First-principles data

Task: estimate the PBEsol+DMFT result for Ni₄Cu₃ (I4/mmm) ((001) biaxial strain, ε = +0.75%).
Answer: calculated E_gap 0.00 eV

Q: What does HSE06+D3 give for C₄H₁₂Cl₆O₄Ta₂ (P-1)?
A: The calculated E_gap is 4.59 eV.

Q: What does M06-HF give for La₄PtO₈ (Cmmm) (at 6 GPa)?
A: The calculated E_gap is 9.87 eV.

Q: What does PBE0 give for In₃Ga₃P₂As₄ (P3m1)?
A: The calculated E_gap is 1.50 eV.

Task: estimate the GGA-PBEsol result for Ag₅Au₂ (C2/m) ((100) biaxial strain, ε = +1%).
Answer: calculated E_gap 0.00 eV

Q: What does M11-L give for Cr4BC (I422) (+1.6% biaxial strain in the (001) plane)?
A: The calculated E_gap is 0.00 eV.

Q: What does HSE give for CuCo₂Al₃ (I4/mmm)?
A: The calculated E_gap is 0.00 eV.

Task: estimate the HSE12 result for IrNi₆Cu (P4/mmm).
Answer: calculated E_gap 0.00 eV

Q: What does r²SCAN give for TiAgGe₂ (P4/nmm) (at the lattice parameters of HfAgGe₂)?
A: The calculated E_gap is 0.00 eV.

Task: estimate the HSE result for cubic zirconium oxide.
Answer: calculated E_gap 5.02 eV
When it is measured, the band gap is 5.8 eV (cubic fluorite, indirect).

Q: What does HSE give for AcCd₂BiO₆ (R3) ((0001) biaxial strain, ε = -3.6%)?
A: The calculated E_gap is 2.39 eV.

Task: estimate the WC result for YPd₄Cu₂Si (R-3m) ((0001) biaxial strain, ε = +0.75%).
Answer: calculated E_gap 0.00 eV

Q: What does HSE12s give for CsCuAs (C2/m) (biaxially strained by -1.5% in the (100) plane, cell otherwise fixed)?
A: The calculated E_gap is 0.00 eV.

Q: What does r²SCAN give for Mg₂SnHg₂Te₅ (R3m)?
A: The calculated E_gap is 0.00 eV.

Task: estimate the r2SCAN0 result for CsPdC₂N₂Br (I4/mmm) (at 4 GPa).
Answer: calculated E_gap 3.25 eV

Q: What does MS2 give for ZrMnRhGe (F-43m) (at the lattice parameters of TiMnRhGe)?
A: The calculated E_gap is 0.68 eV.